Simulation summary

crystal & space group & theory & result \\
\hline
tetragonal CaCu₂Si₂(101) & I4/mmm, #139 & r²SCAN & surface energy per unit area 1.3 J/m^2 \\
rhombohedral CsTh₂ZrAs₄ & R3̄m, #166 & r²SCAN & formation enthalpy -1.3 eV/atom \\
monoclinic Ba₄Pd₁₁Cd₂H₂ & C2/m, #12 & GGA-PBEsol & theoretical density 8.91 g/cm³; N(E_F) 0.24 per eV per atom \\
hexagonal Y₃Mo₂Si₃ & P6₃/mcm, #193 & r²SCAN & net spin moment 0.0 Bohr magnetons per atom \\